Q: What does r2SCAN meta-GGA give for CoNi₄Zn₅ (P4/mmm, No. 123)?
A: The interband ε_2 at 3 eV is 8.0 and the interband ε_2 at 5 eV is 7.1.

Task: estimate the r2SCAN meta-GGA result for Rh₂Sc (Fd-3m, No. 227).
Answer: interband ε_2 at 3 eV 10 and interband ε_2 at 5 eV 8.2

Q: What does r2SCAN meta-GGA give for Al₃Co₂La₅ (Cmcm, No. 63)?
A: The interband ε_2 at 0.5 eV is 64, the interband ε_2 at 0.75 eV is 49, the interband ε_2 at 1 eV is 40, the interband ε_2 at 1.25 eV is 33, the interband ε_2 at 1.5 eV is 30 and the interband ε_2 at 2 eV is 22.

Q: What does r2SCAN meta-GGA give for Ca₂Rh₃Sb (R-3m, No. 166)?
A: The interband ε_2 at 3 eV is 7.7 and the interband ε_2 at 5 eV is 7.9.

Q: What does r2SCAN meta-GGA give for AsHf₂Pt (P2₁/m, No. 11)?
A: The interband ε_2 at 3 eV is 15 and the interband ε_2 at 5 eV is 11.

Q: What does r²SCAN+rVV10 give for GeTeTh (I4/mmm, No. 139)?
A: The interband ε_2 at 0.5 eV is 13, the interband ε_2 at 0.75 eV is 2.9, the interband ε_2 at 1 eV is 2.5, the interband ε_2 at 1.25 eV is 3.6, the interband ε_2 at 1.5 eV is 9.4 and the interband ε_2 at 2 eV is 7.3.

Q: What does r2SCAN meta-GGA give for AlPdRhZn (P4mm, No. 99)?
A: The interband ε_2 at 3 eV is 9.2 and the interband ε_2 at 5 eV is 6.2.

Q: What does r2SCAN meta-GGA give for NiPt₃Y₄ (Pmm2, No. 25)?
A: The interband ε_2 at 3 eV is 11 and the interband ε_2 at 5 eV is 7.2.